r2SCAN ΔSCF on HSE06 geometries predicts that an O atom (bonded to 1 Si at 1.63 Å, 1 Hf at 2.08 Å and 1 Zr at 2.34 Å; 3.2 Å from the defect's centre; at the interface) at an O vacancy with added F (charge 0; spin moment 1 μB; 0.7 Å into the orthorhombic Hf0.5Zr0.5O2 from the interface) in a stack of orthorhombic Hf0.5Zr0.5O2(100) film on an amorphous SiO2 substrate (remark: atoms' shifts narrowly missed their lab check; one small model of the interface; the alloy is an ordered stand-in; the mean of any spin-split line) has an O 1s XPS shift relative to the mean line of pristine orthorhombic Hf0.5Zr0.5O2 of 0.40 eV.
r2SCAN+rVV10//rev-vdW-DF2 predicts that the dissociation of adsorbed SiBr3N(CH3)2 into adsorbed SiBr2N(CH3)2 and adsorbed Br on the Si-terminated (021) surface of ZrSi2 (c < a < b setting) (remark: the same calculation in rev-vdW-DF2 missed its lab check) has a reaction barrier measured from the adsorbed reactant of 0.40 eV and a saddle-point energy with respect to the gaseous reactant of -0.39 eV.